## TiSi2 in Fddd, 0.2 at.% excess Si, with a the shortest axis and c the longest
RPBE + transition-state theory with r2SCAN vibrations results
remark: the same calculation in r2SCAN missed its lab check on diffusion in compounds; leaves out a mechanism that could be faster; a lower path may exist
diffusion activation energy Q of Ti along [100] for net transport, not tracer diffusion, at 300 °C: 4.00 eV
log₁₀(D$_a$ / cm² s⁻¹) for net Ti transport at 100 °C (non-tracer): -56.6
log₁₀(D$_a$ / cm² s⁻¹) for net Ti transport at 300 °C (non-tracer): -37.7
log₁₀(D$_a$ / cm² s⁻¹) for net Ti transport at 400 °C (non-tracer): -32.5